Computed values

Calculations on orthorhombic Al5 As5 Be2 Te5 Zn3 in #17 with r2SCAN meta-GGA yield a calculated density of 4.63 g cm⁻³, an E_compound − E_competing phases of 23 meV/atom and an atomization energy per atom of 3.34 eV atom⁻¹. Calculations on tetragonal Co1 Ge1 O6 Sr2 in #139 with r²SCAN+U yield a V/N of 11.4 Å³ per atom. With band alignment in G0W0 (on r²SCAN's bands), we obtain for the (0001) trigonal Ba1 K2 O2 surface in #164 an E_vac − E_VBM at the G0W0 level of 2.72 eV and an EA (G0W0, most stable surface) of -1.49 eV. With HSE06+D3, we obtain for orthorhombic As1 Ba2 F1 in #29 a computed band-gap energy of 1.83 eV. With r2SCAN meta-GGA, we obtain for LiHfW3S8 in P63/mmc a total magnetic moment per atom of 0.00 μ_B/atom. With r2SCAN meta-GGA, we obtain for K2C3O3N3H in Cmcm a K0 of 34 GPa. Calculations on tetragonal cadmium(II) telluride in #136 with r²SCAN+rVV10 yield a calculated density of 5.47 g cm⁻³ and an atomization energy per atom of 2.38 eV atom⁻¹. Experimentally, CdTe (F-43m) has a cohesive energy of 2.06 eV per atom (heats of formation). Experimentally, CdTe (sphalerite, F-43m) has a density of 5867 kg/m³. With PBE0, we obtain for monoclinic Ca16 Hf1 O32 Si7 in #6 a formation energy from the elements of -3.19 eV atom⁻¹. Calculations on the (0001) D019 Fe3Sn surface with r2SCAN meta-GGA yield a surface energy of 1.51 J m-2. With r2SCAN meta-GGA, we obtain for orthorhombic Al2 C3 Mg1 Si1 in #62 a V/N of 11.0 Å³ per atom. Calculations on tetragonal silicon ditelluride in #122 with r²SCAN+rVV10 yield a shear modulus μ of 12 GPa and an E-modulus of 30 GPa. Calculations on Pt2Au3 in R-3m with r2SCAN meta-GGA yield a K0 of 193 GPa. Calculations on orthorhombic Co2 K1 O4 in #59 with r²SCAN+U yield a formation energy from the elements of -1.34 eV atom⁻¹. Calculations on Ni4Cu4Al in I4/mmm with r2SCAN meta-GGA yield a total magnetic moment per atom of 0.00 μ_B/atom. With r²SCAN+rVV10, we obtain for tetragonal As7 Mo1 Re2 in #139 a K0 of 175 GPa. Calculations on Li on Mg's site in Mg3Al2N4 in C2/c with derived from HSE06, and from the study of a defect (r²SCAN, against HSE06's band edges, with one trapped carrier's self-interaction removed) yield an energy distance of the dopant acceptor level from the valence or conduction band edge, whichever is closer of 0.69 eV. Calculations on a S-on-Cl substitution (SCl) in trigonal Br2 Cl2 Ge1 Mg2 Se1 in #156 with r²SCAN+rVV10, against HSE06's band edges yield an acceptor transition level of the dopant relative to the valence-band maximum of 0.60 eV and an ionization energy of the deepest defect level, measured from the nearer band edge of 0.60 eV. With r²SCAN+U, we obtain for MnGa2O4 in R-3 a calculated density of 4.45 g cm⁻³ and an E_compound − E_competing phases of 50 meV/atom. Calculations on the (001) monoclinic Ca1 H1 K3 O8 P2 surface in #12 with r2SCAN meta-GGA yield a VBM depth below vacuum of 5.01 eV. With r2SCAN meta-GGA, we obtain for the (021) monoclinic Lu5 N20 Pd4 Zr10 surface in #12 a surface energy of 1.80 J m-2. With r2SCAN meta-GGA, we obtain for rhombohedral La3 Na1 O5 in #166 a V/N of 16.0 Å³ per atom. Calculations on the (211) cubic Cd1 Cu4 Th1 surface in #216 with r2SCAN meta-GGA yield a surface energy of 1.57 J m-2. Calculations on tetragonal rubidium orthosilicate in #82 (no spin) with r2SCAN meta-GGA yield a formation energy from the elements of -2.09 eV atom⁻¹. With r2SCAN meta-GGA, we obtain for orthorhombic O31 Ti16 in #44 a K0 of 177 GPa.